First-principles data

At the r2SCAN meta-GGA level, antiperovskite Fe<sub>3</sub>NiN shows a bare intraband plasma frequency ħω_p of 3.68 eV, a lowest-energy plasmon of 12.93 eV, a solar absorptivity of the opaque material of 47 %, a daylight transmission at 10 nm thickness of 26 % and a mean imaginary part of the interband dielectric function from 800 to 2500 nm of 29.

According to r2SCAN meta-GGA, LaRuPtGa2 in P4/nmm has a Bader partial charge averaged over La sites of 1.59 e, a Bader partial charge averaged over Ru sites of -0.84 e, a Bader partial charge averaged over Pt sites of -1.41 e and a Bader partial charge averaged over Ga sites of 0.33 e.

At the HSE06 hybrid DFT level, CsRb<sub>2</sub>MoCl<sub>8</sub> in P2/m shows a max. abs. magnetic moment per Mo atom (within atomic spheres) of 1.39 μ_B and a max. abs. magnetic moment per Cl atom (within atomic spheres) of 0.12 μ_B.

According to r2SCAN meta-GGA, Ba<sub>2</sub>PtSn<sub>2</sub> in C2/m has an average volume per atom of 32.4 Å3/atom.

At the r2SCAN meta-GGA level, LaPd<sub>2</sub>SnBi in P4/nmm shows a density of states at the Fermi level of 0.39 per eV per atom.

According to r²SCAN+rVV10 shifted to the HSE06 gap, SrDyAgSe<sub>3</sub> in P2<sub>1</sub>/m has a long-wavelength limit of the optical refractive index n<sub>∞</sub> of 2.55, an optical permittivity ε<sub>opt</sub> of 6.49, an optical constant n at 589 nm of 2.79, a long-wavelength birefringence of 0.027, an optical birefringence at 589 nm of 0.118 and a direct absorption onset at α = 1 μm⁻¹ of 2.29 eV.

At the r²SCAN+rVV10 level, C8H12Cl4FeN6 in P-1 shows an effective mass of holes in a direction inclined at 17° to [101] of 5.5 m_e and a m* of holes at 14° from the a-axis of 30 m_e.

At the r2SCAN meta-GGA level, Zr<sub>6</sub>GaC<sub>4</sub> in Cmcm shows a Bader partial charge averaged over Zr sites of 1.70 e, a Bader partial charge averaged over Ga sites of -1.70 e and a Bader partial charge averaged over C sites of -2.12 e.